Calculated properties

Crystal; Symmetry; Case; Method; Result
Hf1 Ir2 Mn1; Pmmm, #47; neutral Ir vacancy (site 1 of 2), 32-atom cell; DFT (PBEsol); "density of states within about 0.4 eV of the Fermi energy 0.553 states/eV per atom; near-EF spin polarization -3.92 %; net spin magnetisation per cell 0.524 Bohr magnetons; maximum site-projected spin moment 3.380 Bohr magnetons"
Cu3 Zr5; P4/mmm, #123; neutral O in an interstitial position, 32-atom cell; DFT (PBEsol); density of states within about 0.4 eV of the Fermi energy 0.843 states/eV per atom
Ni1 P2 Si1; P-4m2, #115; neutral Si vacancy, 32-atom cell; r2SCAN+rVV10; density of states within about 0.4 eV of the Fermi energy 0.411 states/eV per atom
CaAu2Si2; I4/mmm; -; r2SCAN+SOC; density of states within about 0.4 eV of the Fermi energy 0.278 states/eV per atom